DFT results

Crystal & Case & Method & Remark & Result \\
\hline
gaseous RhCp(NCMe)⁻ & anion of: (acetonitrile)(cyclopentadienyl)rhodium & ωB97M-V//ωB97X-D3(BJ) & spin-contaminated & multiplicity of the most stable spin state 2 \\
gaseous Si(CH3)3 & - & ωB97M-V//ωB97X-D3(BJ) & - & lowest-energy spin multiplicity 2 \\
gaseous BrO2⁺ & cation of: bromine dioxide & ωB97M-V//ωB97X-D3(BJ) & spin-contaminated & multiplicity of the most stable spin state 1 \\
gaseous TiH2Cl⁻ & anion of: chlorodihydridotitanium & ωB97M-V//ωB97X-D3(BJ) & - & multiplicity of the most stable spin state 3 \\
gaseous Mo(N2)⁻ & anion of: (dinitrogen)molybdenum & ωB97M-V//ωB97X-D3(BJ) & - & multiplicity of the most stable spin state 6 \\
gaseous Co(SiH3)2(CO)3 & - & ωB97M-V//ωB97X-D3(BJ) & - & lowest-energy spin multiplicity 2 \\
gaseous MoH4 & name: molybdenum tetrahydride & ωB97M-V//ωB97X-D3(BJ) & - & multiplicity of the most stable spin state 3 \\
gaseous FeBr(CO)4⁺ & cation of: bromotetracarbonyliron & ωB97M-V//ωB97X-D3(BJ) & a ground state's spin is unsure & multiplicity of the most stable spin state 1 \\
gaseous RuO2H⁺ & rearranged, cation of: hydridodioxoruthenium & ωB97M-V//ωB97X-D3(BJ) & - & multiplicity of the most stable spin state 3 \\
gaseous HfF2Cl⁻ & anion of: chlorodifluorohafnium & ωB97M-V//ωB97X-D3(BJ) & - & multiplicity of the most stable spin state 1 \\
gaseous OsF⁺ & cation of: osmium monofluoride & ωB97M-V//ωB97X-D3(BJ) & - & multiplicity of the most stable spin state 5 \\
gaseous GaH(NEtMe)⁻ & anion of: (ethylmethylamido)hydridogallium & ωB97M-V//ωB97X-D3(BJ) & - & multiplicity of the most stable spin state 1 \\
gaseous GaHF⁻ & anion of: fluorohydridogallium & ωB97M-V//ωB97X-D3(BJ) & - & multiplicity of the most stable spin state 1 \\
gaseous RhCp(PF3)⁻ & anion of: (cyclopentadienyl)(trifluorophosphine)rhodium & ωB97M-V//ωB97X-D3(BJ) & - & multiplicity of the most stable spin state 2 \\
gaseous Ti(NMe2)3 & - & ωB97M-V//PBE0-D3(BJ) & - & multiplicity (2S + 1) of the ground state 2 \\
gaseous SeS & name: selenium monosulfide & ωB97M-V//ωB97X-D3(BJ) & - & multiplicity of the most stable spin state 3 \\
gaseous HfH3⁺ & cation of: hafnium trihydride & ωB97M-V//ωB97X-D3(BJ) & - & multiplicity of the most stable spin state 1 \\
gaseous RhF3⁺ & cation of: rhodium trifluoride & ωB97M-V//ωB97X-D3(BJ) & a ground state's spin is unsure & multiplicity of the most stable spin state 2 \\
gaseous FeCl(CO)3⁺ & cation of: tricarbonylchloroiron & ωB97M-V//ωB97X-D3(BJ) & - & multiplicity of the most stable spin state 5 \\
gaseous MoCp2(NH2)2⁻ & anion of: diamidobis(cyclopentadienyl)molybdenum & ωB97M-V//ωB97X-D3(BJ) & a ground state's spin is unsure & multiplicity of the most stable spin state 2 \\
gaseous Ni(Me-amd)2 & Me-amd: N,N'-dimethylacetamidinate & ωB97M-V//PBE0-D3(BJ) & - & multiplicity of the electronic ground state 1 \\
gaseous RhCp(CNMe) & name: (cyclopentadienyl)(methyl isocyanide)rhodium & ωB97M-V//ωB97X-D3(BJ) & a ground state's spin is unsure & multiplicity of the most stable spin state 3 \\
gaseous MoCl(CO)2 & name: dicarbonylchloromolybdenum & ωB97M-V//ωB97X-D3(BJ) & a ground state's spin is unsure & multiplicity of the most stable spin state 4 \\
gaseous RuH2Cl⁻ & anion of: chlorodihydridoruthenium & ωB97M-V//ωB97X-D3(BJ) & - & multiplicity of the most stable spin state 3 \\
gaseous RuH2(CO) & name: carbonyldihydridoruthenium & ωB97M-V//ωB97X-D3(BJ) & - & multiplicity of the most stable spin state 1 \\
gaseous Sn(SiH3)⁻ & anion of: (silyl)tin & ωB97M-V//ωB97X-D3(BJ) & - & multiplicity of the most stable spin state 3 \\
gaseous MnBr(CO)4⁻ & anion of: bromotetracarbonylmanganese & ωB97M-V//ωB97X-D3(BJ) & - & multiplicity of the most stable spin state 2 \\
gaseous HNC & name: hydrogen isocyanide & ωB97M-V//ωB97X-D3(BJ) & - & multiplicity of the most stable spin state 1 \\
gaseous Mo(NtBu)(OH)2 & name: (tert-butylimido)dihydroxomolybdenum & ωB97M-V//ωB97X-D3(BJ) & a ground state's spin is unsure & multiplicity of the most stable spin state 1 \\
gaseous HfCl3 & - & ωB97M-V//PBE0-D3(BJ) & - & multiplicity (2S + 1) of the ground state 2 \\
gaseous WOCl3⁻ & anion of: trichlorooxotungsten & ωB97M-V//ωB97X-D3(BJ) & - & multiplicity of the most stable spin state 3 \\
gaseous RuBr & name: ruthenium monobromide & ωB97M-V//ωB97X-D3(BJ) & - & multiplicity of the most stable spin state 4 \\